Compound; Space group; Case; Functional; DOS within ~0.2 eV of EF [states/eV per atom]
Ti2Pt3Zn2(0001) surface; R-3m; 19.9 Å film; optPBE-vdW; 0.507